Crystal, Space group, Case, Theory, Result
Ti4Ru, #166, "(11-20) face, 8.8 Å film", PBEsol, surface energy 2.22 J/m²
BaPb3, R-3m, "(0001) surface, 5.7 Å film", r2SCAN, mean distance to the nearest neighbour 3.329 Å; distance between the film's outermost nuclei 3.310 Å; shortest distance between two atoms 3.196 Å